Formula  Space group  Case  Method  γ_surf [J m-2]
NaCl-type ytterbium(II) sulfide  -  (111) face, terminated by a half-occupied layer of S, with Yb beneath  r²SCAN  1.60
Heusler YAu2In  Fm-3m  (110) surface, ending in YAu2In over YAu2In  r²SCAN  1.03
CaNb2O(P4O13)(P2O7)  C2/m  (110) face, terminated by 2 O (out of 3 O), with O (out of 3 O) and 2 P beneath  r²SCAN  0.71
Fe5Ga2Si  I4/mmm  (100) face, Fe5Ga2Si-terminated, with Fe5Ga2Si beneath  r²SCAN  1.73
CaNi(CO3)2  R-3  (01-12) face, C-terminated, with O beneath  r²SCAN+U  0.77
TaCoB2  Pnma  (001) face, B-terminated, with Ta beneath  r²SCAN  3.04
KErTe2  R-3m  (10-14) face, Te-terminated, with KEr beneath  r²SCAN+rVV10  0.41
iodine oxide trifluoride  P212121  (010) face, F-terminated, with F, I and O beneath  r²SCAN+rVV10  0.23
melilite-type distrontium zinc disilicate  -  (101) face, terminated by O (out of SiO3), with Sr, SiO2 (out of SiO3) and ZnO beneath  r²SCAN  0.98
CrMoO4F  P4/nmm  (100) surface, ending in O over CrMoO2F  r²SCAN+U  0.77
Ba3Al2Sn2  Immm  (013) face, terminated by a half-occupied layer of Ba, with Sn beneath  r²SCAN  0.80
tantalum tetratelluride  P4/mcc  (100) face, Te-terminated, with Te and Ta beneath  r²SCAN+rVV10  0.24
CaV4O6  Cmcm  (010) face, terminated by 2 O, with O beneath  r²SCAN  1.95
Ca2Ir2In  Immm  (011) surface, ending in half a plane of In over CaIr  r²SCAN  1.22
Y3GaS  Cmcm  (100) surface, ending in Y3GaS over Y3GaS  r²SCAN+rVV10  1.38
CsCl-type LaIn  -  (111) face, terminated by a half-occupied layer of In, with La beneath  r²SCAN  0.91
Cs2MgCl4  Pnma  (001) face, Cs-terminated, with 2 Cl beneath  r²SCAN+rVV10  0.18
zircon-type YAsO4  I41/amd  (100) surface, ending in O over YAsO2  r²SCAN  0.71
BeGeAsP  Cc  (010) face, GeAs-terminated, with BeP beneath  r²SCAN  1.00
CrSn(PO4)2  P21/m  (010) face, terminated by 2 O, with CrSnP2O4 beneath  r²SCAN+U  0.53
CuCd2(PO4)2  P-1  (001) face, O-terminated, with O and Cd beneath  r²SCAN  0.46
CoPt  Pmma  (101) face, Co-terminated, with Pt beneath  r²SCAN  2.04
beta-zinc molybdenum oxide  -  (111) face, O-terminated, with O beneath  r²SCAN  0.60
Sr3Al2Sn2  Immm  (001) surface, ending in Sr over Sn  r²SCAN  0.40